Calculated properties

BiSc2InN4 (P4/mmm) by DFT-PBE -> volume per atom 13.5 A^3/atom
TiVO$_4$ (Pc, no. 7) by MACE-MPA-0 (machine-learned potential) -> volume per atom 10.6 A^3/atom